Calculated properties

formula & space group & theory & energy of formation [eV/atom] \\
\hline
Y3GaO & Cmcm & DFT-PBEsol & -1.5 \\